{"compound": "BeZn4S3Te2", "space_group": "R3m", "system": "-2% biaxial strain in the (10-10) plane", "method": "DFT-PBEsol", "volume [Å³/atom]": 21}
{"compound": "aluminum gallium telluride AlGaTe3", "space_group": "P2_1/m, no. 11", "method": "rVV10", "mean electron effective mass [m_e]": 0.29}
{"compound": "BaSrCu2Cr2As4", "space_group": "C222", "method": "DFT-PBEsol", "density of states within about 0.4 eV of the Fermi level [states/eV per atom]": 0.474, "spin polarisation near the Fermi level [%]": 73.26, "shear modulus (Hill average) [GPa]": 28.98, "Young's modulus (Hill average) [GPa]": 75.48, "highest zone-centre vibration of the computed cell [cm⁻¹]": 264.9, "largest spin moment on one atom [μB]": 2.755}
{"compound": "Lu4S2TeSeH4", "space_group": "C2/m, no. 12", "method": "optB88-vdW", "remark": "doubtful: it includes the strain energy of another functional's geometry", "formation energy [eV/atom]": -1.4}
{"compound": "Ga4Al2P3As3", "space_group": "P-4m2", "system": "+1.5% uniaxial strain along [100]", "method": "DFT-PBEsol", "calculated smallest direct gap [eV]": 1.157}
{"compound": "B4P2AsSb", "space_group": "Pmm2, no. 25", "system": "at p = 15 GPa", "method": "DFT-r2SCAN", "volume [Å³/atom]": 12}
{"compound": "MgCd4SeTe4", "space_group": "Imm2", "method": "DFT-PBEsol", "remark": "without LO-TO splitting", "highest zone-center phonon frequency [cm-1]": 264}
{"compound": "intermetallic Ba2Rh2Zn", "space_group": "R-3m, no. 166", "system": "-2.4% equibiaxial strain in (0001), other strain components zero", "method": "DFT-r2SCAN", "mean in-plane stress, positive in tension [GPa]": -3.578}
{"compound": "intermetallic CuInSn", "space_group": "P4/nmm, no. 129", "method": "PET-OMat-S (machine-learned potential)", "remark": "without LO-TO splitting", "highest zone-center phonon frequency [cm-1]": 151}
{"compound": "Si3CGe2", "space_group": "I-4m2, no. 119", "system": "uniaxial strain ∥ [110]: -1.2%", "method": "DFT-PBEsol", "density of states within about 0.2 eV of the Fermi level [states/eV per atom]": 0.095, "energy relative to the unstrained cell [meV/atom]": 0.986, "uniaxial stress, positive in tension [GPa]": -1.499}
{"compound": "lanthanum manganese antimonide La3MnSb", "space_group": "P4mm, no. 99", "method": "DFT-PBEsol", "remark": "without LO-TO splitting", "highest zone-center phonon frequency [cm-1]": 228}
{"compound": "Cs2SrGe2Se2S2", "space_group": "C2/m, no. 12", "method": "PET-MAD-S 1.6+D3(BJ) (machine-learned potential)", "formation energy [eV/atom]": -1.2}